Relaxed structures from a DFT study of interstitial B at the 90° Shockley partial in Ge (Fd-3m)

They can include metastable forms and reference structures, such as a clean host or a free molecule. Learned potentials proposed many of the starting structures, and made any amorphous part.

The defect in the dipole's cell (BGe576, charge -2), relaxed in r2SCAN:
577
Lattice="19.6782 -19.7375 0.0104 21.9969 19.7375 -0.0297 0 0 16.0607" pbc="T T T"
Ge 20.503 -16.856 0.023
Ge 22.784 -16.02 0.019
Ge 15.733 -13.566 0.02
Ge 22.691 -13.563 0.014
Ge 18.052 -12.737 0.021
Ge 24.968 -12.699 0.009
Ge 11.011 -10.309 0.021
Ge 18.022 -10.269 0.016
Ge 24.937 -10.26 0.005
Ge 20.344 -9.448 0.013
Ge 20.378 -6.985 0.013
Ge 15.73 -6.158 0.008
Ge 22.703 -6.158 0.009
Ge 29.544 -6.239 0.004
Ge 8.613 -6.147 0.01
Ge 29.54 -3.813 -0.007
Ge 8.527 -3.669 -0.002
Ge 15.835 -3.688 0.008
Ge 22.812 -3.696 0.011
Ge 31.833 -3.104 0.042
Ge 3.826 -2.878 0.019
Ge 18.209 -2.878 0.01
Ge 25.146 -2.873 0.001
Ge 18.532 -0.426 0.018
Ge 1.129 0.415 0.043
Ge 20.872 0.416 0.011
Ge 35.517 2.824 0.004
Ge 7.673 2.919 -0.003
Ge 21.157 2.87 0.004
Ge 14.357 3.019 0.016
Ge 30.623 3.585 0.005
Ge 23.504 3.698 0.007
Ge 37.823 3.705 0
Ge 16.66 3.763 0.002
Ge 30.652 6.083 -0.005
Ge 16.722 6.198 0
Ge 23.612 6.16 -0.001
Ge 33.005 6.919 0.001
Ge 19.024 7.011 -0.003
Ge 25.955 6.97 0.005
Ge 25.983 9.44 -0.004
Ge 19.044 9.46 -0.002
Ge 14.466 10.226 -0.009
Ge 21.349 10.284 -0.01
Ge 28.317 10.256 0.005
Ge 14.445 12.647 -0.003
Ge 21.313 12.741 -0.013
Ge 28.29 12.735 -0.008
Ge 23.617 13.567 -0.013
Ge 23.519 16.027 -0.012
Ge 18.899 16.828 -0.024
Ge 3.495 -0.414 0.086
Ge 7.952 0.451 0.074
Ge 32.26 -0.734 0.273
Ge 13.92 0.641 0.276
Ge 34.48 -0.724 1.277
Ge 11.602 0.65 1.305
Ge 11.041 3.003 1.84
Ge 12.196 -6.086 1.948
Ge 12.234 -3.581 1.873
Ge 35.16 -3.029 1.932
Ge 8.714 7.069 1.938
Ge 17.039 -16.849 2.033
Ge 19.336 -16.014 2.032
Ge 19.234 -13.556 2.027
Ge 26.123 -13.525 2.002
Ge 14.503 -12.801 2.029
Ge 21.537 -12.728 2.021
Ge 14.502 -10.304 2.016
Ge 21.506 -10.271 2.018
Ge 28.371 -10.247 1.982
Ge 16.84 -9.464 2.026
Ge 30.679 -9.486 2.003
Ge 9.84 -9.447 2.029
Ge 23.808 -9.432 2.016
Ge 30.665 -7.066 2.011
Ge 16.878 -6.983 2.026
Ge 23.841 -6.98 2.017
Ge 9.845 -6.936 2.013
Ge 32.978 -6.354 2.03
Ge 19.224 -6.167 2.024
Ge 26.15 -6.157 2.006
Ge 32.939 -3.955 2.035
Ge 5.03 -3.689 2.033
Ge 19.337 -3.699 2.027
Ge 26.246 -3.704 2.016
Ge 21.689 -2.87 2.021
Ge 28.56 -2.902 2.023
Ge 7.352 -2.828 2.043
Ge 14.676 -2.816 1.993
Ge 22.002 -0.418 2.01
Ge 28.814 -0.445 2.027
Ge 17.49 0.423 2.04
Ge 24.395 0.398 1.983
Ge 39.357 0.426 1.999
Ge 31.72 2.732 2.049
Ge 4.265 2.887 2.019
Ge 17.722 2.879 2.012
Ge 24.669 2.855 1.998
Ge 34.186 3.485 2.026
Ge 27.063 3.631 2.002
Ge 20.042 3.707 2.011
Ge 6.509 3.77 1.983
Ge 13.271 3.9 1.995
Ge 34.167 6.019 2.007
Ge 27.133 6.114 1.997
Ge 20.147 6.165 2.003
Ge 13.298 6.306 2.006
Ge 29.495 6.908 2.029
Ge 15.609 7.035 2.007
Ge 22.467 6.995 2.003
Ge 29.509 9.414 2.008
Ge 15.611 9.461 2.011
Ge 22.499 9.457 2
Ge 17.899 10.293 2.004
Ge 24.821 10.28 2
Ge 17.856 12.741 2.003
Ge 24.793 12.748 1.997
Ge 20.148 13.56 1.995
Ge 27.115 13.579 2
Ge 20.048 16.01 1.993
Ge 22.325 16.852 1.993
Ge 22.009 19.315 2.01
Ge 15.178 -0.386 2.083
Ge 4.669 0.436 2.093
Ge 7.084 -0.355 2.197
Ge 31.146 0.313 2.158
B 34.326 -0.346 3.196
Ge 11.745 -0.359 3.606
Ge 11.128 -2.766 3.91
Ge 9.888 3.858 3.862
Ge 9.874 6.281 3.92
Ge 20.514 -16.845 4.04
Ge 22.794 -16.003 4.036
Ge 15.731 -13.579 4.033
Ge 22.698 -13.549 4.029
Ge 18.051 -12.745 4.034
Ge 24.985 -12.709 4.02
Ge 11.008 -10.322 4.03
Ge 18.025 -10.279 4.028
Ge 24.955 -10.26 4.019
Ge 20.347 -9.453 4.026
Ge 13.333 -9.437 4.015
Ge 27.249 -9.426 3.998
Ge 20.384 -6.991 4.024
Ge 27.27 -6.988 4.013
Ge 13.35 -6.931 3.988
Ge 22.705 -6.155 4.023
Ge 29.577 -6.195 4.017
Ge 8.68 -6.062 4.029
Ge 15.711 -6.133 4.031
Ge 15.789 -3.65 4.036
Ge 22.823 -3.698 4.023
Ge 36.286 -3.693 4.022
Ge 8.669 -3.539 4.02
Ge 3.796 -2.885 4.031
Ge 18.184 -2.865 4.033
Ge 25.149 -2.868 4.028
Ge 32.454 -0.651 4.009
Ge 3.471 -0.42 4.04
Ge 25.459 -0.419 4.025
Ge 38.24 -0.43 3.991
Ge 1.142 0.428 4.025
Ge 20.869 0.415 4.034
Ge 28.175 2.782 4.04
Ge 35.502 2.818 4.047
Ge 14.296 2.909 3.977
Ge 21.168 2.87 4.012
Ge 7.623 3.018 4.016
Ge 16.608 3.711 4.013
Ge 23.518 3.695 4.003
Ge 37.815 3.693 4.01
Ge 16.702 6.163 4.011
Ge 23.623 6.162 4.002
Ge 33.001 6.901 4.02
Ge 19.009 6.988 4.007
Ge 25.969 6.975 3.999
Ge 12.161 7.078 4.01
Ge 19.035 9.441 4.003
Ge 12.153 9.497 4.014
Ge 26.001 9.454 3.999
Ge 14.469 10.251 4.025
Ge 21.339 10.274 4.006
Ge 28.341 10.286 4.007
Ge 14.447 12.674 4.045
Ge 21.303 12.731 4.003
Ge 28.337 12.783 3.999
Ge 16.7 13.58 4.005
Ge 23.606 13.557 4.002
Ge 23.498 16.015 4
Ge 18.887 16.853 3.995
Ge 29.605 -3.757 4.051
Ge 31.921 -3.042 4.051
Ge 18.499 -0.412 4.084
Ge 27.828 0.326 4.124
Ge 14.036 0.448 4.061
Ge 30.61 3.533 4.107
Ge 30.652 6.044 4.059
Ge 35.905 0.379 4.217
Ge 8.054 0.629 4.3
Ge 10.364 0.64 5.34
Ge 10.925 2.982 5.867
Ge 19.327 -16.023 6.05
Ge 19.23 -13.561 6.044
Ge 26.127 -13.503 6.04
Ge 14.542 -12.754 6.041
Ge 21.535 -12.732 6.039
Ge 14.522 -10.274 6.021
Ge 21.503 -10.273 6.035
Ge 28.391 -10.245 5.997
Ge 9.836 -9.454 6.036
Ge 16.855 -9.45 6.033
Ge 23.807 -9.435 6.025
Ge 30.688 -9.438 6.026
Ge 16.889 -6.98 6.027
Ge 23.84 -6.983 6.028
Ge 30.686 -7.011 6.034
Ge 9.842 -6.946 6.031
Ge 19.231 -6.166 6.029
Ge 26.148 -6.153 6.02
Ge 12.19 -6.094 6.011
Ge 5.015 -3.711 6.024
Ge 19.344 -3.705 6.027
Ge 26.261 -3.708 6.029
Ge 12.219 -3.591 5.982
Ge 21.69 -2.871 6.026
Ge 7.317 -2.825 6.017
Ge 28.544 -2.815 6.036
Ge 21.983 -0.418 6.028
Ge 29.249 -0.443 6.024
Ge 24.315 0.416 6.01
Ge 39.383 0.416 5.993
Ge 4.274 2.903 6.032
Ge 17.707 2.87 6.022
Ge 24.639 2.869 6.019
Ge 13.235 3.744 5.994
Ge 20.038 3.697 6.016
Ge 27.014 3.679 6.02
Ge 6.523 3.798 6.043
Ge 27.11 6.146 6.017
Ge 34.22 6.112 6.035
Ge 13.269 6.189 6
Ge 20.144 6.16 6.013
Ge 29.468 6.941 6.034
Ge 15.577 6.988 6.018
Ge 22.47 6.983 6.011
Ge 8.735 7.058 5.954
Ge 15.596 9.428 6.027
Ge 22.499 9.445 6.009
Ge 29.499 9.433 6.018
Ge 17.89 10.265 6.005
Ge 24.821 10.265 6.008
Ge 17.857 12.714 5.995
Ge 24.789 12.732 6.004
Ge 20.144 13.56 6.009
Ge 27.107 13.56 6.005
Ge 20.044 16.016 6.008
Ge 22.329 16.855 6.009
Ge 22.058 19.326 6.017
Ge 17.026 -16.86 6.051
Ge 32.991 -6.247 6.063
Ge 32.992 -3.822 6.091
Ge 14.63 -2.817 6.069
Ge 35.194 -2.843 6.064
Ge 6.807 -0.385 6.126
Ge 4.505 0.434 6.069
Ge 17.32 0.426 6.094
Ge 31.95 2.74 6.104
Ge 34.281 3.63 6.061
Ge 14.894 -0.348 6.2
Ge 34.966 -0.366 6.268
Ge 32.526 0.305 6.306
Ge 10.227 -0.39 7.616
Ge 10.85 -2.803 7.915
Ge 27.79 0.335 7.863
Ge 9.891 3.844 7.908
Ge 22.793 -16.013 8.05
Ge 22.699 -13.555 8.044
Ge 24.976 -12.687 8.039
Ge 11.002 -10.305 8.049
Ge 18.023 -10.267 8.046
Ge 24.95 -10.245 8.034
Ge 13.339 -9.46 8.03
Ge 20.345 -9.446 8.042
Ge 27.249 -9.426 8.006
Ge 13.373 -6.97 8.004
Ge 20.376 -6.985 8.041
Ge 27.27 -6.988 8.021
Ge 15.727 -6.159 8.036
Ge 22.698 -6.157 8.035
Ge 29.573 -6.186 8.042
Ge 8.612 -6.147 8.037
Ge 36.328 -3.794 8.012
Ge 8.527 -3.669 8.025
Ge 15.831 -3.689 8.035
Ge 22.807 -3.699 8.037
Ge 29.593 -3.745 8.035
Ge 3.827 -2.878 8.048
Ge 18.204 -2.88 8.034
Ge 25.132 -2.867 8.022
Ge 18.524 -0.428 8.038
Ge 25.423 -0.416 8.009
Ge 38.372 -0.433 8.041
Ge 20.857 0.417 8.021
Ge 28.155 2.789 8.011
Ge 7.674 2.92 8.025
Ge 21.153 2.87 8.028
Ge 14.359 3.017 8.043
Ge 30.585 3.551 8.038
Ge 23.5 3.699 8.027
Ge 37.83 3.711 8.042
Ge 16.663 3.76 8.028
Ge 30.638 6.06 8.03
Ge 16.724 6.196 8.025
Ge 23.611 6.161 8.024
Ge 9.867 6.267 7.961
Ge 32.984 6.925 8.027
Ge 12.165 7.043 8
Ge 19.026 7.011 8.019
Ge 25.953 6.972 8.027
Ge 25.982 9.441 8.022
Ge 12.159 9.465 8.003
Ge 19.045 9.461 8.016
Ge 14.463 10.252 8.033
Ge 21.351 10.281 8.016
Ge 28.317 10.253 8.029
Ge 21.314 12.738 8.013
Ge 28.29 12.733 8.017
Ge 16.725 13.511 8.012
Ge 23.619 13.564 8.014
Ge 23.519 16.024 8.014
Ge 18.899 16.835 8.027
Ge 20.514 -16.853 8.056
Ge 15.738 -13.563 8.053
Ge 18.055 -12.733 8.053
Ge 31.91 -3.022 8.135
Ge 3.514 -0.412 8.12
Ge 1.159 0.42 8.084
Ge 7.95 0.452 8.101
Ge 35.529 2.823 8.079
Ge 14.44 12.683 8.057
Ge 36.089 0.404 8.192
Ge 13.924 0.639 8.303
Ge 32.422 -0.675 8.624
Ge 11.604 0.648 9.333
Ge 34.709 -0.637 9.849
Ge 12.234 -3.579 9.904
Ge 11.043 3.001 9.868
Ge 26.126 -13.525 10.031
Ge 14.499 -10.301 10.045
Ge 21.504 -10.272 10.045
Ge 28.376 -10.248 10.008
Ge 30.69 -9.497 10.024
Ge 23.806 -9.435 10.044
Ge 30.681 -7.081 10.026
Ge 23.832 -6.984 10.042
Ge 9.842 -6.93 10.042
Ge 26.14 -6.163 10.029
Ge 12.195 -6.084 9.978
Ge 26.228 -3.709 10.03
Ge 35.215 -3.018 10.035
Ge 21.668 -2.873 10.042
Ge 14.676 -2.815 10.023
Ge 21.93 -0.415 10.047
Ge 28.703 -0.428 9.97
Ge 24.28 0.416 10.009
Ge 39.42 0.42 10.048
Ge 4.269 2.887 10.05
Ge 17.722 2.876 10.04
Ge 24.639 2.864 10.035
Ge 34.156 3.537 10.046
Ge 20.042 3.706 10.038
Ge 27.029 3.658 10.03
Ge 6.513 3.77 10.013
Ge 13.272 3.897 10.023
Ge 27.118 6.133 10.034
Ge 34.151 6.054 10.032
Ge 20.147 6.164 10.029
Ge 13.3 6.303 10.032
Ge 15.612 7.027 10.032
Ge 22.468 6.994 10.031
Ge 8.717 7.069 9.965
Ge 29.505 9.42 10.036
Ge 15.616 9.453 10.035
Ge 22.5 9.455 10.028
Ge 17.907 10.277 10.03
Ge 24.822 10.279 10.028
Ge 17.871 12.72 10.028
Ge 24.796 12.746 10.025
Ge 20.158 13.553 10.026
Ge 27.117 13.577 10.027
Ge 20.059 16.003 10.025
Ge 22.337 16.845 10.027
Ge 17.056 -16.857 10.063
Ge 19.346 -16.013 10.064
Ge 19.238 -13.555 10.056
Ge 14.499 -12.797 10.057
Ge 21.539 -12.729 10.051
Ge 16.837 -9.463 10.055
Ge 9.834 -9.439 10.057
Ge 16.873 -6.983 10.055
Ge 32.973 -6.303 10.102
Ge 19.217 -6.169 10.051
Ge 32.961 -3.887 10.135
Ge 5.033 -3.691 10.06
Ge 19.323 -3.702 10.054
Ge 28.537 -2.9 10.055
Ge 7.355 -2.829 10.072
Ge 15.18 -0.385 10.113
Ge 4.68 0.436 10.127
Ge 17.494 0.42 10.069
Ge 31.688 2.749 10.107
Ge 29.484 6.915 10.053
Ge 22.054 19.309 10.054
Ge 7.091 -0.356 10.229
Ge 31.014 0.347 10.316
Ge 11.747 -0.359 11.637
Ge 11.129 -2.765 11.941
Ge 35.778 0.353 11.851
Ge 9.888 3.853 11.891
Ge 9.872 6.275 11.948
Ge 24.977 -12.727 12.049
Ge 24.937 -10.284 12.046
Ge 27.228 -9.466 12.024
Ge 13.332 -9.431 12.045
Ge 27.227 -7.04 12.033
Ge 13.35 -6.927 12.019
Ge 29.536 -6.311 12.028
Ge 22.691 -6.165 12.048
Ge 29.554 -3.907 12.031
Ge 22.791 -3.707 12.044
Ge 25.108 -2.882 12.033
Ge 25.333 -0.424 12.033
Ge 38.188 -0.439 11.967
Ge 27.651 0.375 12.001
Ge 35.488 2.82 12.011
Ge 14.297 2.91 12.008
Ge 21.157 2.874 12.049
Ge 7.624 3.014 12.047
Ge 16.611 3.705 12.043
Ge 23.504 3.703 12.043
Ge 37.81 3.682 12.027
Ge 16.705 6.156 12.037
Ge 23.617 6.169 12.039
Ge 32.99 6.926 12.047
Ge 19.012 6.981 12.038
Ge 25.961 6.986 12.037
Ge 12.161 7.066 12.038
Ge 19.041 9.431 12.032
Ge 12.153 9.483 12.041
Ge 25.998 9.462 12.034
Ge 21.343 10.268 12.037
Ge 28.338 10.291 12.037
Ge 21.311 12.725 12.033
Ge 28.337 12.786 12.03
Ge 16.718 13.517 12.041
Ge 23.613 13.552 12.033
Ge 23.51 16.009 12.031
Ge 18.895 16.844 12.024
Ge 20.518 -16.851 12.071
Ge 22.795 -16.009 12.067
Ge 15.726 -13.587 12.057
Ge 22.691 -13.559 12.058
Ge 18.046 -12.751 12.06
Ge 11.003 -10.304 12.06
Ge 18.019 -10.284 12.056
Ge 20.34 -9.46 12.053
Ge 20.373 -6.998 12.052
Ge 8.68 -6.061 12.061
Ge 15.711 -6.131 12.062
Ge 36.326 -3.778 12.063
Ge 15.788 -3.649 12.069
Ge 8.67 -3.538 12.052
Ge 31.792 -3.03 12.137
Ge 3.805 -2.888 12.061
Ge 18.181 -2.865 12.067
Ge 3.488 -0.423 12.078
Ge 18.486 -0.411 12.128
Ge 1.165 0.426 12.066
Ge 14.039 0.448 12.093
Ge 20.849 0.419 12.086
Ge 28.146 2.81 12.065
Ge 30.59 3.574 12.143
Ge 30.637 6.077 12.092
Ge 14.471 10.225 12.05
Ge 14.455 12.641 12.069
Ge 8.056 0.625 12.333
Ge 31.209 -0.67 12.573
Ge 10.365 0.639 13.373
Ge 28.941 -0.649 13.787
Ge 34.913 -0.441 13.923
Ge 10.924 2.981 13.899
Ge 14.525 -10.267 14.05
Ge 28.381 -10.261 14.027
Ge 26.116 -6.203 14.043
Ge 12.191 -6.092 14.043
Ge 26.167 -3.764 14.041
Ge 12.219 -3.589 14.015
Ge 28.469 -3.028 14.013
Ge 35.156 -2.916 14.038
Ge 7.319 -2.826 14.05
Ge 39.338 0.404 13.993
Ge 13.234 3.743 14.027
Ge 34.226 6.136 14.047
Ge 13.267 6.188 14.033
Ge 8.731 7.045 13.984
Ge 15.58 6.973 14.046
Ge 22.467 6.985 14.049
Ge 22.499 9.447 14.045
Ge 17.897 10.242 14.04
Ge 24.82 10.268 14.045
Ge 17.874 12.685 14.03
Ge 24.79 12.733 14.04
Ge 20.151 13.555 14.036
Ge 27.109 13.559 14.038
Ge 20.061 16.014 14.03
Ge 22.341 16.852 14.037
Ge 22.033 19.318 14.027
Ge 17.016 -16.867 14.071
Ge 19.32 -16.031 14.074
Ge 19.221 -13.57 14.072
Ge 26.122 -13.512 14.071
Ge 14.55 -12.746 14.065
Ge 21.526 -12.743 14.068
Ge 21.489 -10.285 14.064
Ge 23.792 -9.457 14.054
Ge 30.682 -9.468 14.056
Ge 9.837 -9.45 14.072
Ge 16.858 -9.448 14.062
Ge 16.89 -6.978 14.058
Ge 23.811 -7.008 14.055
Ge 30.672 -7.05 14.058
Ge 9.843 -6.943 14.065
Ge 32.98 -6.293 14.069
Ge 19.232 -6.166 14.061
Ge 32.946 -3.877 14.092
Ge 5.018 -3.713 14.058
Ge 19.343 -3.705 14.061
Ge 21.689 -2.872 14.061
Ge 14.631 -2.816 14.103
Ge 21.983 -0.419 14.077
Ge 4.51 0.432 14.108
Ge 17.317 0.427 14.138
Ge 24.318 0.422 14.066
Ge 31.975 2.802 14.114
Ge 4.272 2.898 14.064
Ge 17.704 2.871 14.059
Ge 24.634 2.875 14.055
Ge 20.035 3.699 14.056
Ge 27.007 3.683 14.057
Ge 34.306 3.66 14.051
Ge 6.521 3.792 14.075
Ge 20.142 6.161 14.051
Ge 27.109 6.153 14.052
Ge 29.464 6.96 14.071
Ge 15.602 9.406 14.05
Ge 29.496 9.448 14.052
Ge 6.81 -0.387 14.163
Ge 14.892 -0.347 14.236
Ge 32.603 0.382 14.21
Ge 10.228 -0.39 15.65
Ge 10.85 -2.803 15.948
Ge 27.97 0.335 15.921
Ge 36.025 0.401 15.891
Ge 9.889 3.843 15.94
Ge 27.235 -9.449 16.036
Ge 13.376 -6.968 16.035
Ge 36.331 -3.801 16.005
Ge 25.535 -0.428 16.005
Ge 38.32 -0.447 16.036
Ge 28.211 2.807 16.018
Ge 9.864 6.265 15.994
Ge 12.161 7.042 16.036
Ge 12.153 9.465 16.043
Ge 16.721 13.499 16.026
Ge 13.344 -9.458 16.061
Ge 27.243 -7.016 16.052
